Compound & Space group & Functional & Interband ε2 (3 eV) & Interband ε2 (5 eV) \\
\hline
Ca2Zn3Al & Cm & r2SCAN meta-GGA & 8.4 & 4.7 \\